Calculated properties

zinc-blende SnC (F-43m); PET-OMat-S (machine-learned potential); maximum phonon frequency at Γ (simulation cell) 618.3 cm⁻¹
CdGeFe4O8 (F-43m, #216); MACE-MPA-0 (machine-learned potential); maximum phonon frequency at Γ (simulation cell) 644.4 cm⁻¹
Ca3AsSb (Pm-3m); WC; maximum phonon frequency at Γ (simulation cell) 326.9 cm⁻¹
chalcopyrite magnesium silicon arsenide; DFT-PBEsol; maximum phonon frequency at Γ (simulation cell) 390.3 cm⁻¹
zinc-blende indium nitride; SevenNet-l3i5 (machine-learned potential); maximum phonon frequency at Γ (simulation cell) 554.5 cm⁻¹
K2Sn2O3 (R-3m); DFT (LDA); maximum phonon frequency at Γ (simulation cell) 726.3 cm⁻¹
Cs3TeH (Pm-3m, #221); PBE+D3(BJ); maximum phonon frequency at Γ (simulation cell) 759.3 cm⁻¹
3C-germanium carbide; GFN1-xTB (tight binding); maximum phonon frequency at Γ (simulation cell) 665.0 cm⁻¹; ΔE_mix vs. Fd-3m Ge and Fd-3m C 1050 meV per atom
Al2PSb (R3m, #160); DFT-PBE; maximum phonon frequency at Γ (simulation cell) 404.0 cm⁻¹
AlGa5As6 (P31m, #157); DFT-PBE; maximum phonon frequency at Γ (simulation cell) 334.8 cm⁻¹; GaAs–AlAs mixing energy (P63mc endmembers as reference) 1.746 meV per atom
scheelite-type barium molybdate; DFT-PBE; maximum phonon frequency at Γ (simulation cell) 870.8 cm⁻¹
rock-salt potassium bromide; DFT-PBEsol; maximum phonon frequency at Γ (simulation cell) 121.7 cm⁻¹
Ag6Cr2O8BrCl (P4mm, #99); DFT (LDA); maximum phonon frequency at Γ (simulation cell) 868.1 cm⁻¹
rock-salt BaSe (Fm-3m); DFT-r2SCAN; maximum phonon frequency at Γ (simulation cell) 117.4 cm⁻¹
ScAlN2 (P3m1, #156); DFT-PBE; maximum phonon frequency at Γ (simulation cell) 771.4 cm⁻¹
HfZrNb3CN4 (Imm2, #44); SevenNet-0 (machine-learned potential); maximum phonon frequency at Γ (simulation cell) 518.3 cm⁻¹
rock-salt CsF (Fm-3m); DFT-PBEsol; maximum phonon frequency at Γ (simulation cell) 128.6 cm⁻¹
NaLiH2 (P4/mmm, #123); PET-MAD-S 1.6+D3(BJ) (machine-learned potential); maximum phonon frequency at Γ (simulation cell) 1046 cm⁻¹; NaH–LiH mixing energy (Fm-3m endmembers as reference) 67.25 meV per atom
cubic gallium nitride; PBEsol+D3(BJ)-ATM; maximum phonon frequency at Γ (simulation cell) 681.5 cm⁻¹
zinc-blende SiGe (F-43m); revPBE; maximum phonon frequency at Γ (simulation cell) 398.6 cm⁻¹
TaPb2SiGe4 (P-42m, #111); PET-OMat-S (machine-learned potential); maximum phonon frequency at Γ (simulation cell) 340.9 cm⁻¹
CsKAgInBr6 (F-43m, #216); SevenNet-l3i5 (machine-learned potential); maximum phonon frequency at Γ (simulation cell) 164.6 cm⁻¹
CdAgAsO4 (Cmcm); DFT (LDA); maximum phonon frequency at Γ (simulation cell) 797.4 cm⁻¹
ZrSiGeO6 (P2, #3); MACE-MPA-0 (machine-learned potential); maximum phonon frequency at Γ (simulation cell) 978.5 cm⁻¹